Calculated properties

GGA-PBEsol gives CaAu6Bi2 (#164) a volume per atom of 21 Å^3/atom.

r²SCAN predicts that SrCaTe2 (#166) has a volume per atom of 35 Å^3/atom.

r²SCAN+U gives Sr2AgCuO4 (C2/m) a volume per atom of 15 Å^3/atom.

HSE predicts that ZnInAlGeSb4 (I-4) has a volume per atom of 30 Å^3/atom.

r²SCAN+rVV10 gives CsW2(NO2)F14 (#205) a volume per atom of 15 Å^3/atom.

r²SCAN gives Ta8MoGa2Sn (#164) a volume per atom of 17 Å^3/atom.

HSE gives CsInWO4BrCl (#64) a volume per atom of 24 Å^3/atom.

r²SCAN predicts that Sc3Zr3TaN8 (#10) has a volume per atom of 12 Å^3/atom.

r²SCAN+rVV10 predicts that TlBi2AuTe4 (R-3m) has a volume per atom of 31 Å^3/atom.

r²SCAN+rVV10 gives CsSn2I5 (Cmmm) a volume per atom of 44 Å^3/atom.

r²SCAN+rVV10 gives Li2TaNbIr2Ga2 (#160) a volume per atom of 14 Å^3/atom.

HSE gives Y3Mg3N5 (#194) a volume per atom of 14 Å^3/atom.